Calculated properties

- IGZO (InGaZnO$_{4}$) (P2/m, monoclinic), pair made of Ga-site Si and a Zn vacancy defect (Si$_\text{Ga}$–Vac$_\text{Zn}$), Ga and Zn ordered in rows, charge 0, spin 1/2, about C1 symmetry, nucleus: Si with 4 O at 1.62 to 1.68 Å, part of the defect, 5.26 Å from the atom with the most spin: r2SCAN on HSE06 geometries (remark: this charge is never the stable one) net spin on the atom (in its Voronoi cell) 0.000 electrons
- dried amorphous SiO2, with strained, exposed Si and 1.4 free OH per nm², surface Si atom (bonded to 3 O, and to O of the adsorbate; 1.0 Å below the adsorbate-free surface's top heavy atom) beside reacted EtCOOH (split into C3H5O2 (on Si) and H (on O)), coverage 0.69 per nm²: r2SCAN+rVV10 (remark: one small patch, and a learned potential made the glass; the surface is metastable, as it has a lower form; other products may be lower) shortest bond length Si-O 1.62 Å, longest bond length Si-O 1.65 Å, bond length Si-O (to the adsorbate) 1.66 Å
- H-terminated Si(110) (apart from the reaction site), band of the Si-H stretch of SiH bonded to three Si (2 modes per cell) at the reacting site before the step BH3(g) → BH2* + H* (at two bonded surface atoms (bare Si and bare Si)), 1.3 nm² supercell: r2SCAN+rVV10 harmonic wavenumber (intensity-weighted mean) 2135 cm-1, anharmonic wavenumber (Morse estimate) 2055 cm-1, harmonic wavenumber with D in place of H 1535 cm-1
- clean Ru(0001), tricarbonyl(trimethylenemethane)ruthenium adsorbed on a full inhibitor layer of benzenethiol (bound by PhSH → C6H5* + S* + ½ H2; 1.9 per nm²), 1.57 nm² surface unit cell: rev-vdW-DF2//r2SCAN+rVV10 (remark: not checked against measurements; it binds more strongly between the inhibitors) molecular adsorption energy (negative if bound) -0.53 eV